Simulation summary

We ran DFT (r2SCAN) on MgAuO2 (Cmmm) and found that its incompressibility is 152 GPa. When cubic neptunium monosulfide (Fm3̄m) is calculated with DFT (PBEsol), the incompressibility is 107 GPa. We ran hybrid DFT (HSE06) on Ta2Mo4RuIr (Pmmm) and found that its incompressibility is 288 GPa. We ran MACE-MPA-0 (machine-learned potential) on tetragonal Zn₄Ag₃Co (P4/mmm) and found that its incompressibility is 91 GPa. When monoclinic Pt₄PdMn (C2/m) is calculated with PET-OMat-S (machine-learned potential) (remark: not the ground state), the incompressibility is 146 GPa. When monoclinic Mo₄W₃ (C2/m) is calculated with MACE-MPA-0 (machine-learned potential), the incompressibility is 335 GPa. When monoclinic SnGaBa₂As (P2₁/m) is calculated with PET-MAD-S 1.6 (machine-learned potential), the incompressibility is 29 GPa. We ran SevenNet-0 (machine-learned potential) on tetragonal GaY₂CaO (P4/mmm) and found that its incompressibility is 83 GPa.